[r2SCAN] hexagonal Au2NiPt (space group P-6m2): atomic volume = 15.4 A^3/atom
[PET-OMat-S (machine-learned potential)] Si2GeSn (space group P-4m2), +1.2% biaxial strain in the (001) plane: atomic volume = 25.2 A^3/atom